Simulation summary

* Ti₂Pb₄Sb₂O₁₃ [Imm2, no. 44], -1.5% biaxial strain in the (100) plane: DFT (PBE) distance from lead to the furthest atom in its first coordination sphere 2.844 Å, ε⊥ (normal to the (100) plane) 1.043 %
* Zr₃Pb₂BaO₉ [Amm2, no. 38], +2% uniaxial strain along [100]: DFT (PBEsol) distance from lead to the furthest atom in its first coordination sphere 2.354 Å, average lateral strain -0.467 %
* Pb2SSe [P21/m], -2.4% uniaxial strain along [001]: DFT (PBE) distance from lead to the furthest atom in its first coordination sphere 3.106 Å, average lateral strain 0.820 %
* Pb₃Cd₄Sr₄Te₃ [Cm, no. 8], -4.5% biaxial strain in the (001) plane: DFT (PBE) distance from lead to the furthest atom in its first coordination sphere 3.151 Å, ε⊥ (normal to the (001) plane) 4.769 %
* PbCa₃F₈ [Cmmm, no. 65], -3% biaxial strain in the (001) plane: DFT (PBE) distance from lead to the furthest atom in its first coordination sphere 2.519 Å, ε⊥ (normal to the (001) plane) 3.159 %
* Nb₂HfPb₃O₉ [Cmmm, no. 65], -3% biaxial strain in the (001) plane: DFT (PBEsol) distance from lead to the furthest atom in its first coordination sphere 2.874 Å, ε⊥ (normal to the (001) plane) 2.014 %
* PbAu₂P₂ [Cmcm, no. 63]: DFT (PBEsol) distance from lead to the furthest atom in its first coordination sphere 3.245 Å
* PbSnO₂ [Cmc2₁, no. 36], +3% biaxial strain in the (001) plane: rev-vdW-DF2 distance from lead to the furthest atom in its first coordination sphere 2.573 Å, ε⊥ (normal to the (001) plane) -2.545 %
* SnPbGe2 [Pmm2], -0.8% biaxial strain in the (100) plane: DFT (PBEsol) distance from lead to the furthest atom in its first coordination sphere 2.855 Å, ε⊥ (normal to the (100) plane) 0.816 %
* Sn₂Pb₂SeSTe₂ [Pm, no. 6], -0.5% biaxial strain in the (001) plane: DFT (PBE) distance from lead to the furthest atom in its first coordination sphere 3.423 Å, ε⊥ (normal to the (001) plane) 0.569 %
* ZrPbO₃ [Amm2, no. 38], -0.75% uniaxial strain along [010]: DFT (PBEsol) distance from lead to the furthest atom in its first coordination sphere 2.641 Å, average lateral strain 0.258 %
* Pb₇SeTe₆ [C2/m, no. 12], +0.8% biaxial strain in the (001) plane: DFT (PBEsol) distance from lead to the furthest atom in its first coordination sphere 3.265 Å, ε⊥ (normal to the (001) plane) -0.706 %
* CdPbSeTe [Amm2, no. 38], at 4 GPa: DFT (PBEsol) distance from lead to the furthest atom in its first coordination sphere 3.103 Å, dilatation ΔV/V -7.616 %
* SnTiPb₂O₆ [Pmm2, no. 25], +1.5% biaxial strain in the (001) plane: DFT (PBEsol) distance from lead to the furthest atom in its first coordination sphere 2.921 Å, ε⊥ (normal to the (001) plane) -1.608 %
* CaPbSn2O6 [Amm2], at 8 GPa: DFT (PBE) distance from lead to the furthest atom in its first coordination sphere 2.694 Å, dilatation ΔV/V -5.428 %
* ZrPb₂GeO₆ [Amm2, no. 38], -3.6% biaxial strain in the (100) plane: DFT (PBEsol) distance from lead to the furthest atom in its first coordination sphere 2.688 Å, ε⊥ (normal to the (100) plane) 2.850 %